{"compound": "LuGaSe2", "space_group": "Pm", "method": "GGA-PBEsol", "⟨d⟩ from the Lu site to its 9 NNs [angstrom]": 2.924}